Calculated properties

P₂Cl₆O [P1̄, #2]
functional: r2SCAN+D4
calculated minimum direct band gap: 3.91 eV

copper uranium oxide CuU₃O₁₀ [P1̄, #2]
functional: r²SCAN
ρ: 7.56 g/cc
energy above the convex hull of competing phases: -15 meV/atom
E_coh per atom: 6.37 eV per atom

intermetallic LaOs₂Be₂ [I4/mmm, #139]
functional: r2SCAN+rVV10
ρ: 10.71 g/cc
E_coh per atom: 5.85 eV per atom
DOS at EF: 0.554 per eV per atom

lithium protactinium selenide Li₃PaSe₄ [P2/c, #13]
functional: DD-r2SCANH with spin-orbit coupling
lowest direct band-to-band transition energy minus band gap in DD-r2SCANH: 0.02 eV

yttrium nickel silicide YNiSi₃ [Cmmm, #65]
functional: PBE
ρ: 4.69 g/cc
energy above the convex hull of competing phases: -21 meV/atom
E_coh per atom: 5.22 eV per atom
DOS at EF: 0.25 per eV per atom

copper vanadium sulfide CuV₂S₄ [F4̄3m, #216]
functional: PBEsol
net magnetic moment μ: 0.00 μB per atom

ZnNa₅SiP [Pmm2, #25]
functional: LAK
ΔEf: -0.14 eV per atom

Na(NH3)NH2 [Pmn21]
functional: r²SCAN
ΔEf: -0.37 eV per atom

Re₃W₃Si₂B [P6̄2m, #189]
functional: r²SCAN
mean atomic volume: 13.3 Å^3/atom

Cs3Li2Hf2Cl13 [C2]
functional: r2SCAN+rVV10
ρ: 3.67 g/cc
energy above the convex hull of competing phases: 34 meV/atom
E_coh per atom: 4.09 eV per atom

MgAl2GeO6 [R3]
functional: r²SCAN
modulus of rigidity: 135 GPa
Young's modulus E: 337 GPa

Li2CrVO4 [C2/m], start: r²SCAN
functional: spin-polarised G0W0@r2SCAN (with PBE+U's spin-orbit coupling added)
r2SCAN+G0W0 band gap with SOC: 1.40 eV
energy separation between spin-up and spin-down conduction band minima from single-shot GW on r2SCAN with SOC: 0.79 eV
r2SCAN+G0W0+SOC separation between the conduction band edge and the lowest unoccupied d state: 0.00 eV